Compound	Symmetry	System	Theory	Remark	Magnetic moment [μB per atom]	measured
inverse Heusler NiFe$_2$Si(110) slab	-	3.9 Å thin film	DFT (PBE)	-	1.27	-
Mn2ZnAl	P4/mmm	(110) surface, 7.7 Å film	DFT (PBEsol)	-	1.30	-
MnCaSi(100) slab	No. 129	7.9 Å thin film	DFT (PBE)	-	0.71	-
L12 FeNi3	Pm-3m	(111) surface, 6.0 Å film	DFT (PBEsol)	-	1.22	-
Cu$_3$Ni$_2$(10$\bar{1}$1) slab	No. 166	6.5 Å thin film	DFT (PBE)	-	0.16	-
D022 vanadium trialuminide(100) slab	No. 139	3.8 Å thin film	DFT (PBEsol)	-	0.40	-
TiGeSi$_2$C$_2$Sn$_2$	No. 156	-	r2SCAN meta-GGA	-	0.30	-
spinel MnFe2O4	Fd-3m	-	LDA (VWN)	not the ground state	1.51	saturation moment per atom 0.657 μB (spinel)
MnZnS2	P3m1	(11-20) surface, 7.7 Å film	DFT-LDA	not the ground state	1.25	-
MnTiCa$_2$O$_6$	No. 123	-	WC	-	0.30	-
Al$_2$NiCo	No. 123	-	DFT (PBEsol)	-	0.13	-
Cu$_2$NiCo(110) slab	No. 47	6.1 Å thin film	DFT (PBEsol)	-	0.54	-